Calculated properties

Formula  Theory  Remark  Result
Pt (100)/PdTe (10-10)  r2SCAN+rVV10  -  work of separation 2.70 J/m^2; shortest interatomic distance across the interface 2.53 Å; work function difference (Pt minus PdTe) 0.848 eV
hexagonal NbN (10-10)/BeO (11-20)  r2SCAN+rVV10  this method failed a lab check: work of separation  work of separation 0.381 J/m^2
ScF3 (110)/CdTe (110)  r2SCAN+rVV10  -  work of separation 0.452 J/m^2; shortest interatomic distance across the interface 2.30 Å; interface dipole potential 1.56 eV
NiTe2 (0001)/Nb5Se4 (100)  r2SCAN+rVV10  -  work of separation 0.327 J/m^2; shortest interatomic distance across the interface 2.87 Å; work function difference (NiTe2 minus Nb5Se4) 0.652 eV
Tl2BeF4 (001)/CuBS2 (103)  r2SCAN+rVV10  -  work of separation 0.422 J/m^2; shortest interatomic distance across the interface 2.06 Å; interface dipole potential -0.990 eV
Ag (111)/TmTl (110), coincidence cell 2  r2SCAN+rVV10  -  work of separation 1.98 J/m^2; shortest interatomic distance across the interface 2.81 Å; work function difference (Ag minus TmTl) 0.726 eV
IrO2 (100)/MgTa2O6 (100)  r2SCAN+rVV10  this method failed a lab check: work of separation  work of separation 1.44 J/m^2
Mg3Sb2 (0001)/MoO3 (100)  r2SCAN+rVV10  -  work of separation 1.31 J/m^2; shortest interatomic distance across the interface 1.95 Å; interface dipole potential -3.07 eV
Pnma TiSi(210) on Fm-3m SrS(100)  r2SCAN+rVV10  this method failed a lab check: work of separation  work of separation 0.750 J/m^2
YPt2 (110)/Li3Sb (110), coincidence cell 3  r2SCAN+rVV10  this method failed a lab check: work of separation  work of separation 1.81 J/m^2
BaF2 (110)/rhombohedral LaAlO3 (11-20)  r2SCAN+rVV10  -  work of separation 0.891 J/m^2; shortest interatomic distance across the interface 1.89 Å; interface dipole potential -2.61 eV
LaTaO4 (100)/BiFeO3 (11-20)  r2SCAN+rVV10  -  work of separation 1.47 J/m^2; shortest interatomic distance across the interface 2.24 Å; interface dipole potential -0.523 eV
Fm-3m NaCl(100) on C2/c Ba2ZnO3(001)  r2SCAN+rVV10  -  work of separation 0.573 J/m^2; shortest interatomic distance across the interface 2.32 Å; interface dipole potential 0.699 eV
P63/mmc Ru(0001) on Fm-3m CaF2(111)  r2SCAN+rVV10  this method failed a lab check: work of separation  work of separation 0.583 J/m^2
SrAs (10-10)/LaCuOS (001)  r2SCAN+rVV10  -  work of separation 1.85 J/m^2; shortest interatomic distance across the interface 2.33 Å; interface dipole potential -1.78 eV
Au (111)/PdHg (110)  r2SCAN+rVV10  -  work of separation 2.05 J/m^2; shortest interatomic distance across the interface 2.69 Å; work function difference (Au minus PdHg) 0.701 eV
Pm-3m NbRh3(111) on P63/mmc Ru(0001)  r2SCAN+rVV10  -  work of separation 5.77 J/m^2; shortest interatomic distance across the interface 2.66 Å; work function difference (NbRh3 minus Ru) -0.00979 eV
Cmcm ZrSi2(010) on Pnma CaMnO3(010)  r2SCAN+rVV10  this method failed a lab check: work of separation  work of separation 5.25 J/m^2
ε-GaSe (0001)/Bi2O2Se (112), coincidence cell 2  r2SCAN+rVV10  -  work of separation 0.311 J/m^2; shortest interatomic distance across the interface 3.23 Å; interface dipole potential -0.0880 eV
TiC (100)/Bi (0001)  r2SCAN+rVV10  -  work of separation 0.637 J/m^2; shortest interatomic distance across the interface 2.53 Å; work function difference (TiC minus Bi) 0.532 eV
Ti (10-11)/ZnRh2O4 (111)  r2SCAN+rVV10  this method failed a lab check: work of separation  work of separation 5.20 J/m^2
YSi (111)/AlN (10-10)  r2SCAN+rVV10  this method failed a lab check: work of separation  work of separation 1.85 J/m^2
hexagonal Si3N4 (11-20)/MnO2 (100)  r2SCAN+rVV10  -  work of separation 2.97 J/m^2; shortest interatomic distance across the interface 1.59 Å; interface dipole potential -1.40 eV
CaSe (100)/cubic GeTe (100), coincidence cell 2  r2SCAN+rVV10  -  work of separation 0.402 J/m^2; shortest interatomic distance across the interface 2.77 Å; interface dipole potential -0.563 eV
P21/m Ir4Si5(100) on Fm-3m ZrO2(111)  r2SCAN+rVV10  this method failed a lab check: work of separation  work of separation 1.61 J/m^2
Ti (0001)/Ca2AsI (0001)  r2SCAN+rVV10  this method failed a lab check: work of separation  work of separation 0.934 J/m^2
Cd (0001) on top of KTaO3 (110)  r2SCAN+rVV10  this method failed a lab check: a work of adhesion's change between two substrates  work of separation 0.470 J/m^2; work of adhesion (lesser of the work of separation and twice the metal surface energy) 0.468 J/m^2; θ_c 89.0 degrees
InP (100)/RuP2 (101)  r2SCAN+rVV10  -  work of separation 2.18 J/m^2; shortest interatomic distance across the interface 2.11 Å; interface dipole potential 0.706 eV
MgF2 (101)/ZnV2O6 (001)  r2SCAN+rVV10  -  work of separation 0.618 J/m^2; shortest interatomic distance across the interface 2.03 Å; interface dipole potential 0.469 eV
cubic ZnS (110)/Y2MoO6 (010), coincidence cell 3  r2SCAN+rVV10  -  work of separation 0.961 J/m^2; shortest interatomic distance across the interface 1.91 Å; interface dipole potential 0.507 eV
VIr3 (100)/Cu3Au (100), coincidence cell 2  r2SCAN+rVV10  -  work of separation 5.42 J/m^2; shortest interatomic distance across the interface 2.63 Å; work function difference (VIr3 minus Cu3Au) 0.671 eV
F-43m AlSb(110) on F-43m ZnS(110)  r2SCAN+rVV10  -  work of separation 0.460 J/m^2; shortest interatomic distance across the interface 2.32 Å; interface dipole potential -0.234 eV